Computed values

Ba3Al2As4 (space group #62), (101)-oriented surface, terminated by 2 Ba over BaAs, from the bulk band edges; HSE06; ionization energy 3.01 eV